First-principles data

## Ag2CoSiO4 [Pc, No. 7]
PBE+U results
largest spin moment on one atom: 2.700 μB

## AlBNAs [Pmm2, No. 25]
PBE results
remark: doubtful: it includes the strain energy of another functional's geometry
energy of formation: -0.2 eV/atom

## CsCl-type MgLa, -3% (001) biaxial strain, out-of-plane dimension fixed
r2SCAN+D3(BJ)-ATM results
density of states within about 0.2 eV of the Fermi level: 0.923 states/eV per atom
mean Fermi velocity: 4.069 10⁵ m/s
mean in-plane stress, positive in tension: -2.591 GPa

## BaSnO2 [P4mm, No. 99]
rVV10 results
remark: without LO-TO splitting
top optical phonon: 315 cm-1